Simulation summary

HISS predicts that a vacancy of O in monoclinic HfO2 in P21/c (on the O site with 3 Hf neighbours at a mean 2.08 Å, net spin 1 μB at charge +1 and 0 μB at charge 0, in a metastable form at charge 0) (remark: such values missed their lab check) has an Eem for electron capture at q = +1 (vertical, if radiative) of 0.75 eV and a vertical photoionisation energy for electron release from charge state 0 of 2.96 eV.

hybrid DFT (HSE06) gives the P_O defect in α-quartz silicon(IV) oxide (spin-polarized, total moment 0 μB at charge state +3 and 1 μB at charge state +2) (remark: it has rearranged away from the named sites; one charge is never the lowest (negative U); a lower electronic state was found; an unsure charge correction; such energies were too low in their lab check) an Eem for electron capture at q = +3 (vertical, if radiative) of 3.89 eV and a vertical hole photoionization energy of the defect in charge state +3 of 3.93 eV.